Formula; Case; Method; Remark; Core-level Mo 3d5/2 binding energy (from the Fermi level, calibrated to one measured line) [eV]; Core-level Mo 3d5/2 binding-energy shift (relative to the substrate's own line) [eV]
bare Mo(110); "surface Mo atom (bonded to 10 Mo, and to O of the adsorbate; 0.1 Å above the adsorbate-free surface's top heavy atom; one of 3 alike) beside intact adsorbed Si(OEt)4, coverage 0.89 per nm²"; RPBE ΔSCF on r²SCAN+rVV10 geometries; "its lab check passed, but had no case like this; partly dissociated, with a bond stretched by over 18%"; 227.84; -0.06